Simulation summary

1. HfZr3Al2 (P-3m1): r2SCAN bulk modulus 110 GPa
2. CdIn₂GeN₄ (I-42m, tetragonal): r2SCAN cell length a 4.979 Å, cell parameter along the c axis 9.283 Å, D_calc 6.794 g cm⁻³, avg. NN distance r_NN 1.995 Å, average distance d_avg from In to the 4 nearest atoms 2.157 Å
3. CaHf₄S₈ (R-3m, rhombohedral), molybdenum at the hafnium position (site 1 of 2), site fraction 1/8: PBEsol cell length a 7.052 Å, cell parameter along the c axis 19.82 Å, average distance from the dopant site to its 6 nearest neighbors 2.465 Å, relative change in volume per atom -1.905 %
4. ordered LiIn₀.₅Al₀.₅Se₂ (I-42m, tetragonal), titanium at the indium position, site fraction 1/4: HSE06 (remark: doubtful) computed largest gap near E_F 2.139 eV
5. ordered Ge₆.₅Si₀.₅C (P1, triclinic): r2SCAN cell length a 3.805 Å, unit-cell parameter b 6.612 Å, cell parameter along the c axis 13.00 Å
6. CsCdTlCl₆ (P312, trigonal), (11-20) surface, 10.2 Å thick film: HSE06 ionization potential (IP) 8.18 eV
7. Sc₃RhCu₂, (10-10) film, around 8 Å thick, {211} surface in the parent cubic setting, substitutional Ag on the outermost Cu sites: HISS+SOC computed E_gap 0.00 eV
8. ordered SrPtGa₀.₅Al₀.₅ (Ibam, orthorhombic): PBEsol density of states within about 0.4 eV of the Fermi energy 0.572 states/eV per atom, arithmetic mean of the Voigt and Reuss shear moduli 17.05 GPa, VRH Young's modulus 46.83 GPa, VRH Poisson's ratio 0.373, aggregate compressional wave velocity V_P 3.233 km s⁻¹, v_t (polycrystal) 1.455 km s⁻¹
9. V₂CoAl (I4/mmm, tetragonal), neutral vanadium vacancy defect (next to 4 Al, 2 Co and 8 V), 32-atom supercell: r2SCAN (remark: doubtful) density of states within about 0.4 eV of the Fermi energy 0.742 states/eV per atom, electron spin polarization in an energy window around E_F 7.26 %, net spin magnetic moment per cell 7.555 μ_B, largest local spin magnetic moment μ_spin 1.000 μ_B
10. Fe₃Co₂Ni₇ (Amm2, orthorhombic): r2SCAN density of states within about 0.4 eV of the Fermi energy 0.564 states/eV per atom, electron spin polarization in an energy window around E_F -48.98 %, largest local spin magnetic moment μ_spin 3.124 μ_B
11. ordered CaAu₂In₀.₅Al₁.₅ (P-4m2, tetragonal), neutral indium-on-gold antisite (site 1 of 3), relative to the pure elements, supercell of 30 atoms: r2SCAN formation enthalpy 0.94 eV
12. Cs₂MoBr₆ (Fm-3m, cubic): PBEsol+DMFT largest long-lived d-shell local moment in the paramagnetic state 1.899 μ_B, largest instantaneous d-shell moment m_inst 2.333 μ_B
13. ordered Zn₀.₂Cd₀.₈S (I-4, tetragonal): AK13 hole effective mass (harmonic mean over directions) 0.547 m₀, median optical transition energy 7.201 eV
14. Pt₂In₃, (0001) film, ~11 Å thick: PBEsol (remark: doubtful) electron work function 4.20 eV
15. HfSnSSe₃, neutral sulfur-on-tin antisite in a sheet, 24-atom supercell: HSE06 (remark: doubtful) ionization potential (IP) 6.49 eV
16. CsKTeCl₄I₂ (I-4m2, tetragonal): TASK median optical transition energy 5.505 eV
17. YFeCo₃B (P6/mmm, hexagonal), carbon at the boron position, site fraction 1/6: HSE06 (remark: doubtful: it includes the strain energy of another functional's geometry) substitution energy E_sub 0.93 eV
18. Ti₃Se₅ (P-1, triclinic), neutral titanium vacancy defect (site 3 of 4), 32-atom supercell: GFN1-xTB (tight binding) density of states within about 0.4 eV of the Fermi energy 2.203 states/eV per atom
19. Ti₂HgBr₄ (C2/m, monoclinic), (0 1 0) surface, 6.9 Å thick film: HISS computed E_gap 1.56 eV
20. Hf₃Zr₄N₇ (R3, rhombohedral): HSE06 density of states within about 0.4 eV of the Fermi energy 0.285 states/eV per atom
21. NbMoPt2Al4 (Pmm2): r2SCAN+SOC density of states within about 0.4 eV of the Fermi energy 0.602 states/eV per atom
22. Ag2AsSe3 (Imm2), (010) surface, 12.0 Å film: PET-OMAD-S (machine-learned potential) E_surf 0.19 J/m²
23. MoSi2-type Ti2Pd (I4/mmm), Si substituting for Ti, 1 in 18: r2SCAN density of states within about 0.4 eV of the Fermi energy 0.725 states/eV per atom
24. Ni₃Co (P6₃/mmc, hexagonal): MACE-MPA-0 (machine-learned potential) ΔE_f 0.01 eV atom⁻¹
25. HfPd₅In₄ (P4/mmm, tetragonal): MS1 density of states within about 0.4 eV of the Fermi energy 0.362 states/eV per atom
26. MnHgC₄N₄Se₄ (P1, triclinic), sulfur at the selenium position, site fraction 1/8: r2SCAN cell length a 4.782 Å, unit-cell parameter b 8.436 Å, cell parameter along the c axis 8.437 Å, avg. dopant–NN distance 1.631 Å, relative change in volume per atom -0.906 %
27. YAl (Cmcm, orthorhombic), (0 0 1) surface, 11.0 Å thick film: HSE12+SOC electron work function 3.48 eV
28. Pt₃Cu₂ (P-3m1, trigonal): MEAM (force field) volume 14.1 Å3/atom
29. Pd₅Sn (Cmme, orthorhombic), (1 1 0) surface, 6.8 Å thick film: HSE06 computed E_gap 0.00 eV
30. SrPdNiGa₅ (Imm2, orthorhombic), (0 1 0) surface, 17.8 Å thick film: LDA density of states within about 0.2 eV of the Fermi energy 0.399 states/eV per atom
31. Rb₂PdH₄ (P4₂/mnm, tetragonal): HSE06 ΔE_f -0.35 eV atom⁻¹
32. Ni3In (P63/mmc), (10-10) surface, 4.6 Å film: BEEF-vdW (remark: doubtful: it includes the strain energy of another functional's geometry) E_surf 1.22 J/m²